Within PBEsol, ordered Ca0.8Ba0.2Te (space group I4/mmm) is found to have a minimum optical phonon frequency ω_min at the Γ point (imaginary modes negative) of 30.17 1/cm.
PdIr2Y3 (space group P4/mmm) was studied in MACE-MPA-0 (machine-learned potential), where its compression modulus equals 112 GPa.
Within r²SCAN, ordered Sr1.5Ca0.5Cu (space group P4/mmm) is found to have a volume of 33.5 Å³/atom.
Within LDA, AlBi3Se6 (space group R3m) is found to have a volume of 25.5 Å³/atom.
Zn5MgSe4Te2 (space group P3m1) was studied in HSE06, where its E_form equals -0.84 eV per atom.
Within SOGGA, Rh4Fe (space group I4/m) (remark: not the ground state) is found to have a net magnetization of 0.60 μB/atom.
Within r²SCAN, Pt5TiP (space group P4/mmm) (+1.5% shear strain between [110] and [001]) (remark: without LO-TO splitting) is found to have a top zone-centre optical mode of 347 1/cm.
Au2Cs3I (space group P4/mmm) was studied in SevenNet-0 (machine-learned potential), where its volume equals 45.1 Å³/atom.